{"compound": "single Rh adatom on TiN(111), with a full layer of O in the places of the next N, and H on one O in three", "method": "r2SCAN+rVV10", "remark": "a lower site may have been missed; the adatom is metastable, as it's lower once it enters or rearranges the surface; it has partly or wholly broken a bond of the surface; an idealized termination", "minimum adatom–H distance in the ground-state adsorption geometry [Å]": 1.55, "h_ad at the global-minimum site (zero at the clean surface's outermost atom) [Å]": 0.10, "Bader charge in the most favourable adsorption site [e]": 0.45, "abs(μ_spin) on the adatom (Hirshfeld, lowest site) [μ_B]": 0.00}